Simulation summary

compound & symmetry & theory & volume [Å³/atom] \\
\hline
Na3AsSe3 & P213 & PET-MAD-S 1.6 (machine-learned potential) & 25 \\